Q: What does RPBE//r2SCAN+rVV10 give for the reaction SiMe3(NMe2) → SiC4H12N* + CH3* (SiMe3(NMe2) = (dimethylamino)trimethylsilane) on bare WC(0001), ending in W (lateral cell area: 0.88 nm²) (remark: r2SCAN+rVV10 missed its lab check on barriers)?
A: The saddle-point energy relative to the isolated reactants is 1.53 eV.